Simulation summary

With r2SCAN, we obtain for Pd2HgPb in Fm-3m a magnetization M of 0.0 μ_B/atom.
With r²SCAN with spin-orbit coupling in second variation, we obtain for Fe$_6$SiAs$_2$ in #189 a r2SCAN orbital moment on the atom with the largest magnetic moment of 0.052 μ_B.